According to r2SCAN, Ag$_{2}$Zn$_{2}$GeSiTe$_{6}$ (space group P2$_{1}$) has a density of 5.41 g/cm³, an energy above competing phases of 45 meV/atom and a cohesive energy of 2.79 eV/atom. At the r2SCAN level, SrCaAlVO$_{6}$ (space group F-43m) shows a shear modulus of 123 GPa and a Young's modulus of 304 GPa. According to r2SCAN+rVV10, the B$_{2}$AsP (01-15) surface (space group R3m) (remark: may be polar) has a surface energy of 2.19 J/m². According to G0W0@r2SCAN (with r2SCAN's spin-orbit coupling added), Ca$_{2}$Ta$_{2}$O$_{7}$ (space group Fd-3m) has a computed least direct gap by G0W0 with spin-orbit coupling of 4.63 eV and a computed excess of the least direct gap over the band gap by G0W0 with spin-orbit coupling of 0.00 eV. At the r2SCAN+rVV10 level, MgCd$_{4}$Se$_{5}$ (space group I-4) shows a density of 5.17 g/cm³, an energy above competing phases of 6 meV/atom and a cohesive energy of 2.93 eV/atom. At the HSE06 level, Pb$_{2}$NiTeO$_{6}$ (space group C2/m) shows a formation energy of -1.11 eV per atom. According to r2SCAN+rVV10, PbSnGeTe$_{3}$ (space group Cm) (temperature: 300) has a lattice thermal conductivity in its best direction at 300 K by the Boltzmann equation in r2SCAN of 1.16 W/(m K), a mean lattice thermal conductivity with one isotope of each element at 300 K by the Boltzmann equation in r2SCAN of 1.01 W/(m K), a share of the heat-carrying phonons' scattering that is by four-phonon collisions at 300 K by the Boltzmann equation in r2SCAN of 15.5 %, a free path beyond which half of the heat is carried at 300 K by the Boltzmann equation in r2SCAN of 7.1 nm, a lattice thermal conductivity along a at 300 K by the Boltzmann equation in r2SCAN of 1.02 W/(m K) and a lattice thermal conductivity along b at 300 K by the Boltzmann equation in r2SCAN of 1.04 W/(m K). At the r2SCAN level, BiReO$_{4}$ (space group Cmcm) shows a bulk modulus of 148 GPa. According to r2SCAN+rVV10, Ba$_{3}$NiO$_{4}$ (space group I4/mmm) has a volume of 17.0 Å³ per atom. At the r2SCAN level, MoRu6Al5 (space group Immm) shows a volume of 13.5 Å³ per atom. At the r2SCAN+U level, La$_{5}$W$_{2}$O$_{12}$ (space group C2/m) (remark: the magnetic order is undecided) shows a magnetic moment of 0.05 μB per atom. According to r2SCAN, K$_{5}$Co$_{8}$S$_{10}$ (space group P1) has a shear modulus of 17 GPa and a Young's modulus of 45 GPa. Experiment gives Ge3N4 (γ, spinel, Fd-3m) a bulk modulus of 295 GPa (equation of state). According to r2SCAN, Ge3N4 (space group P-43m) has a bulk modulus of 174 GPa. According to spin-polarised G0W0@r2SCAN+U (with r2SCAN+U's spin-orbit coupling added), NiPd3O6 (space group Pbam) (start: r²SCAN+U) has a margin from the conduction edge up to the lowest empty d level by G0W0 from r2SCAN+U with spin-orbit coupling of 0.00 eV. According to Boltzmann equation in PET-MAD, on a structure that the potential relaxed and DFT didn't, CsNaZn3O4 (space group P21/c) (temperature: 300) has a mean lattice thermal conductivity at 300 K by the Boltzmann equation in a learned potential of 1.25 W/(m K), a lattice thermal conductivity in its best direction at 300 K by the Boltzmann equation in a learned potential of 1.29 W/(m K), a lattice thermal conductivity in its worst direction at 300 K by the Boltzmann equation in a learned potential of 1.22 W/(m K), a ratio of the best direction's lattice thermal conductivity to the worst's at 300 K by the Boltzmann equation in a learned potential of 1.06, a mean lattice thermal conductivity with one isotope of each element at 300 K by the Boltzmann equation in a learned potential of 1.25 W/(m K) and a mean width of the phonons, as a share of their frequency, at 300 K by the Boltzmann equation in a learned potential of 3.88 %. At the perturbation theory (r2SCAN) level, CdZn$_{3}$BiSb$_{7}$ (space group P2$_{1}$) (temperature: 600, bands: hse06, carriers: electrons, doping: 19) shows an electronic permittivity, as AMSET was given it of 13.5.